crystal, space group, system, method, remark, energy of substitution [eV]
ScTi3Fe8, R3m, "Cu substituting for Fe (Cu_Fe) (site 1 of 4), 1 out of 24", DFT-PBEsol, doubtful, 0.59
CsCl-type CoGa, -, "Au substituting for Co (Au_Co), 1 out of 16", DFT-PBEsol, -, 1.53
LiLa2FeO6, R-3, "Sc substituting for Fe (Sc_Fe), 1 out of 4", DFT-r2SCAN, not the ground state; doubtful, -1.12
NbFeRh6, P4/mmm, "Mn substituting for Fe (Mn_Fe), 1 out of 4", MACE-MPA-0 (machine-learned potential), -, -0.36